DFT results

Compound; Space group; Case; Method; Result
MnGe3O8; Cmmm; temperature: 300, mass of: Mn, mass: 28.0; Boltzmann equation in r²SCAN, with Mn's mass set to 28; "mean width of the phonons, as a share of their frequency, at 300 K by the Boltzmann equation in r2SCAN, with one element's mass changed 0.84 %; share of the lattice thermal conductivity that is tunnelling between modes at 300 K by the Boltzmann equation in r2SCAN, with one element's mass changed 1.20 %; share of the heat-carrying phonons' scattering that is by four-phonon collisions at 300 K by the Boltzmann equation in r2SCAN, with one element's mass changed 2.7 %; free path beyond which half of the heat is carried at 300 K by the Boltzmann equation in r2SCAN, with one element's mass changed 75.6 nm"
Cu3NiPd2O6; Pmna; temperature: 300, mass of: Pd, mass: 60.0; Boltzmann equation in r²SCAN, with Pd's mass set to 60; "mean width of the phonons, as a share of their frequency, at 300 K by the Boltzmann equation in r2SCAN, with one element's mass changed 0.56 %; share of the lattice thermal conductivity that is tunnelling between modes at 300 K by the Boltzmann equation in r2SCAN, with one element's mass changed 1.82 %; share of the heat-carrying phonons' scattering that is by four-phonon collisions at 300 K by the Boltzmann equation in r2SCAN, with one element's mass changed 7.7 %; free path beyond which half of the heat is carried at 300 K by the Boltzmann equation in r2SCAN, with one element's mass changed 152.4 nm"
Mg6HfV2O10; P21/m; temperature: 300, mass of: Hf, mass: 48.6; Boltzmann equation in r²SCAN, with Hf's mass set to 48.6; "mean width of the phonons, as a share of their frequency, at 300 K by the Boltzmann equation in r2SCAN, with one element's mass changed 0.86 %; share of the lattice thermal conductivity that is tunnelling between modes at 300 K by the Boltzmann equation in r2SCAN, with one element's mass changed 10.12 %; share of the heat-carrying phonons' scattering that is by four-phonon collisions at 300 K by the Boltzmann equation in r2SCAN, with one element's mass changed 9.7 %; free path beyond which half of the heat is carried at 300 K by the Boltzmann equation in r2SCAN, with one element's mass changed 16.8 nm"
AgAuInAlTe4; I-4; temperature: 300, mass of: Al, mass: 69.7; Boltzmann equation in r²SCAN+rVV10, with Al's mass set to 69.7; mean width of the phonons, as a share of their frequency, at 300 K by the Boltzmann equation in r2SCAN, with one element's mass changed 9.87 %